formula & system & method & remark & Ta–N stretching force constant for the 4 nearest N neighbors [eV/Å²] \\
\hline
zinc-blende boron nitride & Ta(B) defect, neutral, 2 unpaired electrons & HSE06 & the force constants are rough & 27.8 \\